crystal	space group	case	functional	calculated bandgap energy [eV]
ScPb$_2$TaO$_6$	Pmm2, orthorhombic	+1% uniaxial deformation along [001]	DFT (PBEsol)	2.39
Pb$_7$GeO$_8$	Cm, monoclinic	lattice fixed to that of Sn$_7$GeO$_8$	DFT-LDA	1.04
InGa2AlO6	R3	-2.25% uniaxial strain along [1-100], other dimensions held	HSE06@PBE	4.83
ordered In$_{0.6}$Al$_{0.4}$Sb	Imm2, orthorhombic	-	r2SCAN+rVV10	0.68